MnTi₆C₆N (#148) by r²SCAN -> formation energy -1.0 eV per atom
Ir₂Sc₂B (#139) by r²SCAN -> calculated band gap 0.0 eV
InPd₆NiTe (#12), double counting: fixed, bands: pbesol, kelvin: 600 by PBEsol+DMFT at 600 K with a fixed double counting -> magnetic ions' share of the states at the poorer edge of the gap by DMFT, taken as 0 if there is no gap or a wide band sets it 0.00 %
Co₁₁Cr₄H₁₅ (#87) by r²SCAN -> shear modulus 95 GPa, Young's modulus 235 GPa
ilmenite-type ZnGeO3 (R-3) by r²SCAN -> magnetic moment 0.0 μB per atom
MnCr₂Ge (#63) by r²SCAN -> volume 14 Å³ per atom
chalcopyrite ZnGeSb₂, (101) surface by r2SCAN+D4 (remark: may be polar) -> surface energy 0.7 J/m²
Bi2Se3 (Fddd) by r2SCAN+D4 -> shear modulus 18 GPa, Young's modulus 45 GPa; vs measured: Bi2Se3 (R-3m): Young's modulus 70 GPa (360 nm film on c-plane sapphire, nanoindentation)
Fe₂SBr₂ (#8) by r2SCAN+rVV10 -> density 4.88 g/cm³, cohesive energy 3.80 eV/atom
Ru₆Si (#63) by r²SCAN -> volume 13 Å³ per atom
Re₂WCN (#160) by r²SCAN -> magnetic moment 0.0 μB per atom
ordered Mg₀.₅Zn₀.₅S (#122) by r2SCANh -> volume 21 Å³ per atom
AlMnB (#63) by r²SCAN -> bulk modulus 128 GPa
Al₃Li₄H₃ (#166), no spin by r2SCAN+rVV10 -> formation energy -0.3 eV per atom
Hf₃S₅ (#2) by r2SCAN+rVV10 -> magnetic moment 0.0 μB per atom
Na₂S₄O₆·2H₂O (#5) by r2SCAN+rVV10 -> volume 13 Å³ per atom
AuAgCa₂As₂ (#59) by r2SCAN with spin-orbit coupling -> inversion energy by r2SCAN (negative if inverted) -0.42 eV
VTiY₂O₆ (#14) by r2SCAN+U -> largest atomic moment 2.09 μB, magnetisation 0.00 T, lead of parallel spins over the best other order -2 meV per magnetic atom
VCoY₂N₄ (#14), no spin by r²SCAN -> formation energy -1.2 eV per atom
AlBe₄Sc (#216) by r²SCAN -> bulk modulus 104 GPa
Cr₃FeO₈ (#65), (332) surface by r²SCAN -> surface energy 0.8 J/m²
In₂Cu₃Sb₄ (#140) by r2SCAN+rVV10 -> magnetic moment 0.0 μB per atom
VIrBi₂Te₆ (#146) by r2SCAN+rVV10 -> magnetic moment 0.2 μB per atom
Co₃Th (#166), (011̄5) surface by r²SCAN (remark: perhaps lowered by a distortion) -> surface energy 1.5 J/m²